Formula  Space group  Case  Functional  Frequency below which heat is carried in 100 nm grains (50%) [cm-1]  Frequency below which heat is carried in 100 nm grains (90%) [cm-1]
LiSrC₃O₃N₃  C2/c  at 600 K  r²SCAN  67  219